## hydroxylated α-cristobalite SiO$_2$(101) (single silanols, 4.9 OH/nm²), band of the symmetric N-H stretch of NH2 bonded to Hf (one mode per cell) at the reacting site after the step O-HfCl3* + NH3 → O-HfCl2(NH2)* + HCl (earlier: HfCl4 binds at O-H and loses Cl as HCl), slab model with a cell area of 1.6 nm²
r2SCAN+rVV10 results
remark: such values missed their lab check in r2SCAN+rVV10; the product may have lower forms
ω$_{harm}$: 3477 1/cm
fundamental frequency in the Morse oscillator model: 3320 1/cm
harmonic freq. (deuterated, H → D): 2514 1/cm

## an O vacancy in amorphous InGaZnO4 (cooled at 3 K/ps)
HSE06 (relaxed in HSE06) + transition-state theory with r2SCAN prefactors results
remark: a learned potential made the glass; not checked against measurements
standard deviation over samples of the activation energy of the defect's diffusivity at charge +2, 100 to 400 °C: 0.28 eV